Simulation summary

| Compound | Symmetry | System | Functional | Surface energy [J m⁻²] |
|---|---|---|---|---|
| Th2Rh2Hg | P4/mbm | (210) surface | r2SCAN+rVV10 | 1.59 |